Calculations on a cobalt substitutional on aluminum in α-alumina (charge -2, spin 1, about C3 symmetry, nucleus: Co with 6 O at 2.04 to 2.18 Å, part of the defect and with the most spin) with HSE06 (remark: transition-metal guests' couplings missed their lab check; the orbital term is left out, and may be large) yield a principal ⁵⁹Co hyperfine value (smallest in size) of -179 MHz, a principal ⁵⁹Co hyperfine value (middle in size) of -179 MHz, a principal ⁵⁹Co hyperfine value (largest in size) of -192 MHz and a core-polarization part of the isotropic ⁵⁹Co hyperfine coupling of -234 MHz.